First-principles data

CsKPdBr4 (space group Pmmm), neutral Pd vacancy, supercell size: 28 atoms
functional: B3LYP
computed gap between filled and empty levels: 2.170 eV
net spin moment of the cell: 2 μB
largest spin moment on one atom: 0.357 μB

Li2H2SeO5 (space group P2_1), N at the O position (site 3 of 5), 10% N doping
functional: HSE06@PBE
computed gap between filled and empty levels: 2.878 eV
net spin moment of the cell: 1 μB
largest spin moment on one atom: 0.292 μB

hexagonal tungsten silicide
functional: r²SCAN
computed gap between filled and empty levels: 0.126 eV

HfZrSi2O8 (space group P-4m2), N substituting for O (site 1 of 4), 6.25% N
functional: GGA-PBEsol
computed gap between filled and empty levels: 0.524 eV

dipotassium hexachloropalladate (space group Fm-3m), O at the Cl position, 1-in-24 replacement
functional: HSEsol
computed gap between filled and empty levels: 2.046 eV

SnGe7 (space group I-42m)
functional: HSEsol
computed gap between filled and empty levels: 0.122 eV

In3AlN4 (space group R3m)
functional: revTPSS
computed gap between filled and empty levels: 0.000 eV

InAl6P7 (space group Cm), neutral In-on-Al antisite defect (site 4 of 6), supercell size: 42 atoms
functional: LDA
computed gap between filled and empty levels: 0.974 eV